formula & symmetry & system & functional & calculated band gap [eV] & experiment \\
\hline
Ca$_{4}$SeS$_{3}$ & Pm-3m & - & an optimally tuned hybrid with spin-orbit coupling & 4.03 & - \\
LaF$_{3}$ & P6$_{3}$/mmc & - & PBE0 & 10.28 & LaF3 (P-3c1): band gap 10.0 eV (approximate value) \\
La$_{2}$Pt$_{2}$InH$_{5}$ & P4/mbm & - & r2SCAN & 0.00 & - \\
Ba$_{5}$Mg$_{2}$Th$_{2}$O$_{11}$ & I4/mmm & start: r²SCAN & GW (G0W0@r2SCAN) & 3.96 & - \\
CaReB3 & P21/m & - & r2SCAN & 0.00 & - \\
CaGaSiH & P3m1 & - & HSE06 & 0.72 & - \\
CuHgPS$_{4}$ & I-4 & - & DD-RSH-CAM with spin-orbit coupling & 2.90 & - \\
Ti2Br & R-3m & - & HSE06+D3 & 0.00 & - \\
RhZn$_{2}$ & Cmcm & - & r2SCAN & 0.00 & - \\
NiFeF$_{6}$ & P4/m & - & r2SCAN+U & 1.47 & - \\
Rb$_{2}$PtAs$_{2}$ & Cmcm & - & HSE06 & 1.27 & - \\
LiBiTe$_{2}$ & P3m1 & - & HSE06 & 1.76 & - \\